First-principles data

## CH<sub>3</sub>O on Rh(211)
rev-vdW-DF2 results
q<sub>Bader</sub>(ads): -0.40 e
ΔΦ (after minus before adsorption) at one adsorbate per 1.07 nm²: -0.24 eV
highest adsorbate normal-mode frequency (harmonic approximation): 2994 cm-1

## amorphous In-Ga-Zn oxide (In:Ga:Zn = 1:1:2), O atom (bonded to 1 In and 2 Ga; 3.03 Å from the defect) at an O vacancy holding two H (charge 0; as two H on metals; the missing O was bonded to 1 In, 1 Ga and 2 Zn; nearest metals In at 1.9 Å, Zn at 2.4 Å, Zn at 2.4 Å, Ga at 2.7 Å and Zn at 3.4 Å)
HSE06 on r²SCAN geometries results
remark: such values missed their lab check; a learned potential made the glass; includes a lasting rearrangement of the glass
nuclear quadrupole coupling constant C_Q of ¹⁷O: 5.99 MHz

## an isolated pair of neutral H and Co atoms, lowest electronic state found, classical scattering by the repulsive part of the potential, by centre-of-mass energy
scalar-relativistic CCSD(T) results
remark: not checked against measurements; less sure, as one determinant describes the pair poorly
momentum transfer cross-section σ<sub>mt</sub> at a collision energy of 100 eV: 0.724 Å²
momentum transfer cross-section σ<sub>mt</sub> at a collision energy of 300 eV: 0.344 Å²
momentum transfer cross-section σ<sub>mt</sub> at a collision energy of 1000 eV: 0.122 Å²
momentum transfer cross-section σ<sub>mt</sub> at a collision energy of 3000 eV: 0.0358 Å²

## CH<sub>3</sub>NC(CH<sub>3</sub>)NCH<sub>2</sub> on Co(0001)
rev-vdW-DF2 results
change in zero-point vibrational energy (ZPVE) upon adsorption: 0.03 eV
q<sub>Bader</sub>(ads): -0.64 e
ΔΦ (after minus before adsorption) at one adsorbate per 0.85 nm²: -1.42 eV
highest adsorbate normal-mode frequency (harmonic approximation): 3057 cm-1

## bare Ta(110) substrate, ordered monolayer of the phosphonic acid C12H27O3P (R-PO(OH)2 → RPO3H* + ½ H2, R = dodecyl), molecular coverage 3.72 nm⁻², 2 per periodic cell
r²SCAN+rVV10 on rev-vdW-DF2 geometries results
remark: not checked against measurements
grafting energy per molecule from the vapour onto the ungrafted surface (favourable when negative): -4.05 eV
substrate workfunction (WF) before SAM deposition: 5.00 eV

## bare Si(100), with buckled dimers (p(2×2)), Sn atom (in C6H18N3Sn; bonded to 3 N) of reacted Sn(NMe2)4 (split into C6H18N3Sn (on Si) and C2H6N (on Si)), coverage 0.85 per nm²
r²SCAN ΔSCF on r²SCAN+rVV10 geometries results
remark: its lab check passed, but had no case like this; its calibration, in a metal, may not carry over; other products may be lower
Sn 3d5/2 core-electron binding energy (CEBE) from the adsorbate-free substrate's vacuum level on a scale anchored to one measured line: 491.46 eV

## reaction Ni(CH3CH(CH3)NC(CH3)NC(CH3)CH3)* → Ni* + CH3CH(CH3)NC(CH3)NC(CH3)CH3* on Ni-terminated δ-Ni2Si(100) (axes b < a < c)
rev-vdW-DF2 results
TS Ni···N distance (bond cleavage): 2.71 Å
abs(ν<sub>imag</sub>) at the TS, rigid slab: 48 cm-1
net QTAIM charge on the adsorbate in the transition state: -0.37 e
change in forward activation energy on including zero-point energy: 0.00 eV

## indium gallium zinc oxide (InGaZnO<sub>4</sub>) (P2/m), Al-vacancy pair (Al<sub>Ga</sub>–V<sub>O</sub>), ordered cations, at the O site with nearest neighbours 1 Ga + 3 In (d<sub>avg</sub> = 2.15 Å), spin moment 0 μB in the +2 charge state and 1 μB in the +1 charge state
HISS results
remark: one charge is never the lowest (negative U); the pair isn't bound at some charges
ΔQ (+2/+1): 3.74 amu^½ Å
peak atomic displacement for the +2/+1 charge-state pair: 0.19 Å

## Langmuir–Hinshelwood step cyclo[C(C(CH<sub>2</sub>)<sub>2</sub>)CHCHC(CH<sub>3</sub>)CHCH](a) + O(a) → cyclo[C(C(CH<sub>2</sub>)<sub>2</sub>)CCHC(CH<sub>3</sub>)CHCH](a) + OH(a) over Ru(10-15)
harmonic transition-state theory on optB88-vdW//rev-vdW-DF2 results
remark: the same calculation in rev-vdW-DF2 missed its lab check on barriers
log10 k<sub>fwd</sub> (s⁻¹ per site, unit coverages) at 200 °C: -4.8
log10 k<sub>fwd</sub> (s⁻¹ per site, unit coverages) at 300 °C: -1.7
log10 k<sub>fwd</sub> (s⁻¹ per site, unit coverages) at 400 °C: 0.4
log10 of the reverse rate constant in s⁻¹ at 300 °C, per site at unit coverages: 1.2

## monoclinic ZrO<sub>2</sub>, space group P21/c, doped with potassium (6.25% of cation sites) and containing 4.69% compensating oxygen vacancies, fully relaxed, single Zr<sub>30</sub>K<sub>2</sub>O<sub>61</sub> SQS
r²SCAN+rVV10 results
remark: not checked against measurements
bulk modulus (Voigt–Reuss–Hill average): 156 GPa
Hill-averaged shear modulus: 81 GPa

## CHC* → CH* + C* on Ru/Si-terminated RuSi(110) (CsCl structure)
rev-vdW-DF2 results
remark: this method missed its lab check; a much lower path may exist
activation energy from the adsorbed reactant: 1.50 eV

## columbium (Nb) (Im-3m), H bound to a monovacancy, exposed to H<sub>2</sub> gas at 1 bar, equilibrium vacancy population, compound formation suppressed
r2SCAN meta-GGA results
remark: not checked against measurements
log10 of the hydrogen solubility (atoms per host atom) at 100 °C: -29.6
log10 of the hydrogen solubility (atoms per host atom) at 400 °C: -17.5
log10 of the hydrogen solubility (atoms per host atom) at 800 °C: -11.8

## t-phase ZrO<sub>2</sub> (P42/nmc) with 6.25% Ga (cation-site basis) and 1.56% compensating O vacancies (O-site basis), epitaxial constraint: polar phase (111), biaxial strain 0%, orientation of lowest energy for this phase, 1 SQS, Zr<sub>30</sub>Ga<sub>2</sub>O<sub>63</sub>
GGA-PBEsol results
remark: the same calculation in r2SCAN+rVV10 missed its lab check
average low-frequency dielectric constant at constant strain: 45.6
out-of-plane static permittivity at fixed strain, fourfold axis about 55° from the film normal: 43.5
lowest principal static dielectric constant at constant strain: 20.5
intermediate principal clamped static permittivity ε^S: 56.4
highest principal static k value at fixed strain: 60.0

## interstitial O solute at the [001] Σ5 (310) symmetric tilt grain boundary in C1 NiSi<sub>2</sub>, solute at its minimum-energy site, area per solute 0.92 nm²
r2SCAN meta-GGA results
nearest Si neighbor distance of the O solute: 1.71 Å
nearest Ni neighbor distance of the O solute: 2.01 Å
Bader charge on the O solute atom: -1.65 e
Voronoi volume of the O solute: 14.2 Å³

## zincblende GeSi, Li dopant on a Si site
r2SCAN meta-GGA results
nearest-neighbour Li–Ge distance, charge state 0: 2.43 Å
displacement of Li from the lattice site in charge state 0: 0.40 Å
nearest-neighbour Li–Ge distance, charge state -2: 2.32 Å
displacement of Li from the lattice site in charge state -2: 0.26 Å

## Ag (Fm-3m), Co on Ag's site at the top of the slip by 1/6[11-2] on (111)
r2SCAN meta-GGA results
Bader charge on Co at the site closest to the fault plane: 0.31 e
distance between cobalt and its closest atom, for Co on the site nearest the fault plane: 2.793 Å
QTAIM charge of Co at a site remote from the fault: 0.32 e
nearest-neighbor distance of Co far from the fault: 2.86 Å
relaxation volume Ω<sub>rel</sub> in the bulk-like region distant from the fault: -4.4 Å³